DFT results

HSE06 + SOC run on orthorhombic SrCa3Si2 (No. 26), conduction-band electrons finished: (S²σ/τ)_max at room temperature subject to abs(S) ≥ 100 μV/K = 3.2 ×10¹⁰ W/(m K² s), (S²σ/τ)_max at T = 600 K subject to abs(S) ≥ 100 μV/K = 19 ×10¹⁰ W/(m K² s)
HSE06 + SOC run on monoclinic MgHgSe2 (No. 8), holes in the valence band finished: (S²σ/τ)_max at room temperature subject to abs(S) ≥ 100 μV/K = 7.2 ×10¹⁰ W/(m K² s)
HSE06 + SOC run on antiperovskite Sr3SnO, conduction-band electrons finished: maximum S²σ/τ at room temperature = 3.0 ×10¹⁰ W/(m K² s), maximum S²σ/τ at 600 K = 9.7 ×10¹⁰ W/(m K² s), maximum S²σ/τ at 900 K = 18 ×10¹⁰ W/(m K² s)
r2SCAN + SOC run on trigonal HfCu2P2 (No. 164), conduction-band electrons (remark: The undoped crystal's own electrons and holes change the coefficient by 10 μV/K or more up to 10²¹ per cm³ at 300 K, up to 10²¹ at 600 K and up to 10²¹ at 900 K, and the second set's often at heavier doping and lower temperature too. Those values hang on the overlap, and on giving electrons and holes the same relaxation time. r2SCAN can close a real gap) finished: maximum S²σ/τ at room temperature = 0.37 ×10¹⁰ W/(m K² s), maximum S²σ/τ at 600 K = 1.5 ×10¹⁰ W/(m K² s), maximum S²σ/τ at 900 K = 3.4 ×10¹⁰ W/(m K² s)
HSE06 + SOC run on chalcopyrite CdSnP2 (No. 122), holes in the valence band finished: (S²σ/τ)_max at room temperature subject to abs(S) ≥ 100 μV/K = 11 ×10¹⁰ W/(m K² s)
HSE06 + SOC run on pabstite (BaSnSi3O9), holes in the valence band finished: maximum S²σ/τ at room temperature = 11 ×10¹⁰ W/(m K² s), maximum S²σ/τ at 600 K = 19 ×10¹⁰ W/(m K² s), maximum S²σ/τ at 900 K = 21 ×10¹⁰ W/(m K² s)
r2SCAN + SOC run on monoclinic CaMg2F6 (No. 12), conduction-band electrons finished: maximum S²σ/τ at room temperature = 3.2 ×10¹⁰ W/(m K² s), maximum S²σ/τ at 600 K = 9.0 ×10¹⁰ W/(m K² s), maximum S²σ/τ at 900 K = 16 ×10¹⁰ W/(m K² s)
r2SCAN + SOC run on Li3BO3 (P21/c), holes finished: maximum S²σ/τ at room temperature = 9.3 ×10¹⁰ W/(m K² s), maximum S²σ/τ at 600 K = 13 ×10¹⁰ W/(m K² s), maximum S²σ/τ at 900 K = 13 ×10¹⁰ W/(m K² s)
HSE06 + SOC run on Ca2(PO4)Cl (Pbcm), electrons finished: maximum S²σ/τ at room temperature = 2.9 ×10¹⁰ W/(m K² s), maximum S²σ/τ at 600 K = 8.0 ×10¹⁰ W/(m K² s), maximum S²σ/τ at 900 K = 14 ×10¹⁰ W/(m K² s)
r2SCAN + SOC run on half-Heusler YPdSb, holes in the valence band (remark: The undoped crystal's own electrons and holes change the coefficient by 10 μV/K or more up to 10¹⁸ per cm³ at 300 K, up to 10¹⁹ at 600 K and up to 10²⁰ at 900 K, and the second set's often at heavier doping and lower temperature too. Those values hang on the gap, and on giving electrons and holes the same relaxation time. HSE06 gives these bands a gap of 0.34 eV) finished: maximum S²σ/τ at room temperature = 4.3 ×10¹⁰ W/(m K² s), maximum S²σ/τ at 600 K = 15 ×10¹⁰ W/(m K² s), maximum S²σ/τ at 900 K = 30 ×10¹⁰ W/(m K² s)
r2SCAN + SOC run on cubic CaIn2O4 (No. 227), conduction-band electrons finished: maximum S²σ/τ at room temperature = 2.3 ×10¹⁰ W/(m K² s), maximum S²σ/τ at 600 K = 6.5 ×10¹⁰ W/(m K² s), maximum S²σ/τ at 900 K = 12 ×10¹⁰ W/(m K² s)
HSE06 + SOC run on BaCuSeF (P4/nmm), electrons finished: maximum S²σ/τ at room temperature = 3.5 ×10¹⁰ W/(m K² s), maximum S²σ/τ at 600 K = 11 ×10¹⁰ W/(m K² s), maximum S²σ/τ at 900 K = 24 ×10¹⁰ W/(m K² s)
r2SCAN + SOC run on Ba2MgGe2O7 (P-421m), electrons finished: maximum S²σ/τ at room temperature = 2.7 ×10¹⁰ W/(m K² s), maximum S²σ/τ at 600 K = 7.4 ×10¹⁰ W/(m K² s), maximum S²σ/τ at 900 K = 13 ×10¹⁰ W/(m K² s)
HSE06 + SOC run on orthorhombic KNbO3 (No. 38), conduction-band electrons finished: maximum S²σ/τ at room temperature = 12 ×10¹⁰ W/(m K² s), maximum S²σ/τ at 600 K = 36 ×10¹⁰ W/(m K² s), maximum S²σ/τ at 900 K = 65 ×10¹⁰ W/(m K² s)
HSE06 + SOC run on Ca2PtO4 (Pbam), electrons finished: maximum S²σ/τ at room temperature = 20 ×10¹⁰ W/(m K² s), maximum S²σ/τ at 600 K = 40 ×10¹⁰ W/(m K² s), maximum S²σ/τ at 900 K = 51 ×10¹⁰ W/(m K² s)
HSE06 + SOC run on P-AuBr, conduction-band electrons finished: maximum S²σ/τ at room temperature = 18 ×10¹⁰ W/(m K² s), maximum S²σ/τ at 600 K = 46 ×10¹⁰ W/(m K² s), maximum S²σ/τ at 900 K = 67 ×10¹⁰ W/(m K² s)
HSE06 + SOC run on tetragonal Cu2MgSnS4 (No. 121), holes in the valence band finished: maximum S²σ/τ at room temperature = 18 ×10¹⁰ W/(m K² s), maximum S²σ/τ at 600 K = 49 ×10¹⁰ W/(m K² s), maximum S²σ/τ at 900 K = 80 ×10¹⁰ W/(m K² s)
r2SCAN + SOC run on rhombohedral AgCoS2 (No. 166), holes in the valence band (remark: The undoped crystal's own electrons and holes change the coefficient by 10 μV/K or more up to 10¹⁹ per cm³ at 600 K and up to 10²⁰ at 900 K, and the second set's often at heavier doping and lower temperature too. Those values, of which some even have their sign reversed, hang on the gap, and on giving electrons and holes the same relaxation time. r2SCAN usually makes a gap too narrow. HSE06 gives these bands a gap of 1.23 eV) finished: maximum S²σ/τ at room temperature = 11 ×10¹⁰ W/(m K² s), maximum S²σ/τ at 600 K = 27 ×10¹⁰ W/(m K² s), maximum S²σ/τ at 900 K = 43 ×10¹⁰ W/(m K² s)
HSE06 + SOC run on BiPdSbO6 (P-31c), holes finished: maximum S²σ/τ at room temperature = 17 ×10¹⁰ W/(m K² s), maximum S²σ/τ at 600 K = 33 ×10¹⁰ W/(m K² s), maximum S²σ/τ at 900 K = 42 ×10¹⁰ W/(m K² s)
HSE06 + SOC run on cubic Na3PSe4, holes in the valence band finished: (S²σ/τ)_max at T = 600 K subject to abs(S) ≥ 100 μV/K = 22 ×10¹⁰ W/(m K² s)
HSE06 + SOC run on tetragonal CsNa3Li12Ge4O16 (No. 87), holes in the valence band finished: maximum S²σ/τ at room temperature = 8.0 ×10¹⁰ W/(m K² s), maximum S²σ/τ at 600 K = 10 ×10¹⁰ W/(m K² s), maximum S²σ/τ at 900 K = 12 ×10¹⁰ W/(m K² s)
r2SCAN + SOC run on monoclinic P2Te2O9 (No. 9), conduction-band electrons (remark: The electrons are so heavy that they may hop rather than move in bands, which the calculation assumes) finished: maximum S²σ/τ at room temperature = 6.0 ×10¹⁰ W/(m K² s), maximum S²σ/τ at 600 K = 9.4 ×10¹⁰ W/(m K² s), maximum S²σ/τ at 900 K = 9.2 ×10¹⁰ W/(m K² s)
r2SCAN + SOC run on TlVO3 (Pbcm), electrons (remark: The electrons are so heavy that they may hop rather than move in bands, which the calculation assumes) finished: maximum S²σ/τ at room temperature = 12 ×10¹⁰ W/(m K² s), maximum S²σ/τ at 600 K = 18 ×10¹⁰ W/(m K² s), maximum S²σ/τ at 900 K = 19 ×10¹⁰ W/(m K² s)
HSE06 + SOC run on BaGa2GeSe6 (P1), electrons finished: maximum S²σ/τ at room temperature = 15 ×10¹⁰ W/(m K² s), maximum S²σ/τ at 600 K = 30 ×10¹⁰ W/(m K² s), maximum S²σ/τ at 900 K = 35 ×10¹⁰ W/(m K² s)